When gamma-Si3N4 (Fd-3m) is calculated with PBE+D4 (remark: doubtful: it includes the strain energy of another functional's geometry), the relative energy E_rel (reference: P31c structure) is 83.67 meV atom⁻¹.